Calculated properties

Within HSE06, orthorhombic Al1 Hf2 Si2 (#71) (+1.6% biaxial strain in the (010) plane, other dimensions held) is found to have a density of states within about 0.2 eV of the Fermi level of 0.345 states/eV per atom, an energy relative to the unstrained cell of 9.548 meV/atom and a mean in-plane stress, positive in tension of 5.501 GPa.
Within LAK, tetragonal Si1 Sn1 Sr1 Zn2 (#107) is found to have a density of states within about 0.2 eV of the Fermi level of 0.182 states/eV per atom.
tetragonal Br4 I2 K2 Li1 Sc1 (#87) (-0.75% biaxial strain in the (110) plane) was studied in HSE06, where its calculated band gap equals 4.1 eV.
rhombohedral Ba1 Br6 Ir1 (#166) was studied in HSE06, where its formation energy equals -1.1 eV per atom.
tetragonal Li1 Na1 Rb2 S2 (#115) was studied in vdW-DF-cx, where its volume equals 26 Å³ per atom.
InAl4Sb4As (Cm) was studied in PBEsol, where its formation energy equals -0.2 eV per atom.
Within HSE06, rhombohedral Co1 Nb2 Ru3 (#166) is found to have a volume of 14 Å³ per atom.
Within PET-OMAD-S (machine-learned potential), orthorhombic Li3 Lu2 Pt3 Sc1 Sn3 (#44) (on the lattice of Li3Lu2ScPt3Ge3) is found to have a lowest optical phonon at the zone centre (negative if imaginary) of 59.64 cm⁻¹.
CsIF6 (R-3m) was studied in r2SCAN, where its calculated band gap equals 4.3 eV.
tetragonal titanium monotelluride (TiTe) (#109) (on the lattice of HfTe) was studied in PBEsol, where its lowest optical phonon at the zone centre (negative if imaginary) equals 97.34 cm⁻¹.
tetragonal Cu2 Mg3 Tl1 (#123) was studied in r2SCAN, where its density equals 6.156 g/cm³, its mean distance to the nearest neighbour equals 2.778 Å and its mean distance from the Tl site to its 12 nearest neighbours equals 3.237 Å.
tetragonal Pb4 S1 Se2 Te1 (#115) was studied in HSE06, where its formation energy equals -0.3 eV per atom.
cubic Ag8 B3 C1 (#221) was studied in PBEsol, where its volume equals 14 Å³ per atom.
RhNi (P4/mmm) was studied in LDA, where its density of states within about 0.2 eV of the Fermi level equals 1.561 states/eV per atom, its mean Fermi velocity equals 3.229 10⁵ m/s, its Drude plasma energy (mean over directions) equals 7.449 eV, its Drude plasma energy (in the basal plane) equals 7.568 eV, its Drude plasma energy (along c) equals 7.205 eV and its resistivity times mean free path, ρλ (mean over directions) equals 4.071 10⁻¹⁶ Ω m².
Within r2SCAN, rhombohedral Cd1 Hg1 Te2 (#160) (remark: without LO-TO splitting) is found to have a highest zone-center phonon of 148 cm⁻¹.
Within r2SCAN, alpha-diplatinum silicide is found to have a resistivity times mean free path, ρλ (in the basal plane) of 17.30 10⁻¹⁶ Ω m² and a resistivity times mean free path, ρλ (along c) of 6.379 10⁻¹⁶ Ω m².
Within r2SCAN, monoclinic Pb2 S1 Se2 Sn2 Te1 (#8) (+3% biaxial strain in the (001) plane) (remark: doubtful: the cells may differ in a second way, such as a distortion that only some of them made, so their differences needn't come from the stated change) is found to have a lowest optical phonon at the zone centre (negative if imaginary) of -41.48 cm⁻¹.
Within HSE12s, trigonal N3 Nb1 Si1 Zr1 (#156) is found to have a volume of 10 Å³ per atom.
tetragonal H4 K1 Mg1 Rb1 (#107) (at 20 GPa) was studied in HSE06+BSE, where its refractive index at 589 nm with excitons equals 2.062.
Within HSE06, tetragonal Ca1 O2 Sr1 (#123) is found to have a volume of 16 Å³ per atom.
Within HSE06, rhombohedral In1 S2 Sc1 (#160) is found to have a volume of 23 Å³ per atom.
orthorhombic Ag1 Ca6 Pt1 (#38) was studied in PBEsol (remark: without LO-TO splitting), where its highest zone-center phonon equals 197 cm⁻¹.
Within PBEsol, tetragonal Al1 Ga2 In3 Sb6 (#115) is found to have a shear modulus (Hill average) of 22.94 GPa, a Young's modulus (Hill average) of 58.92 GPa, an elastic constant C11 of 79.27 GPa, an elastic constant C12 of 23.34 GPa, an elastic constant C13 of 34.69 GPa and an elastic constant C33 of 65.67 GPa.
rhombohedral La1 Se1 Si1 Y1 (#160) was studied in r2SCAN, where its calculated band gap equals 0.0 eV.
Al5P4Sb (I-4) was studied in r2SCAN (remark: without LO-TO splitting), where its highest zone-center phonon equals 430 cm⁻¹.
Within HSE06, Zr2TaNbO8F2 (P2) is found to have a calculated smallest direct gap of 4.944 eV.
cubic Ba2 Fe1 O6 Zr1 (#225) was studied in PBEsol (remark: doubtful), where its longitudinal speed of sound in a polycrystal equals 6.838 km/s, its transverse speed of sound in a polycrystal equals 3.950 km/s and its elastic Debye temperature equals 559.5 K.
trigonal Nb2 Pt1 S8 Ti1 (#156) (-1.2% biaxial strain in the (0001) plane) was studied in r2SCAN+D3(BJ), where its density of states within about 0.4 eV of the Fermi level equals 0.342 states/eV per atom, its energy relative to the unstrained cell equals 3.417 meV/atom and its mean in-plane stress, positive in tension equals -2.472 GPa.
cubic Ca1 Mg1 (#221) was studied in HSE06 (remark: without LO-TO splitting), where its highest zone-center phonon equals 201 cm⁻¹.
cubic Pd1 Sc1 Sn1 (#216) was studied in PET-OMAD-S (machine-learned potential), where its bulk modulus equals 99 GPa.
In the lab, Fe2B (I4/mcm) shows a formation enthalpy of -71.2 kJ/mol (tetragonal). tetragonal diiron boride (#140) was studied in HSE06, where its formation energy equals -0.2 eV per atom.
tetragonal Co5 Ni1 (#123) (on the lattice of Rh5Ni) was studied in HSE06 (remark: doubtful: the run may have ended in a false, metastable or unconverged electronic or spin state; without LO-TO splitting), where its highest zone-center phonon equals 261 cm⁻¹.